DFT results

- PdRh₂Hf [No. 123]: r2SCAN volume-normalised absorption cross-section of a small spherical particle in water over 400–700 nm 9.3 μm²/μm³, volume-normalised absorption cross-section of a small spherical particle in water over 700–1350 nm 5.6 μm²/μm³
- BaSi [No. 63]: r2SCAN Im ε_inter at ħω = 0.5 eV 11, Im ε_inter at ħω = 0.75 eV 11, Im ε_inter at ħω = 1 eV 18, Im ε_inter at ħω = 1.25 eV 11, Im ε_inter at ħω = 1.5 eV 9.5, Im ε_inter at ħω = 2 eV 12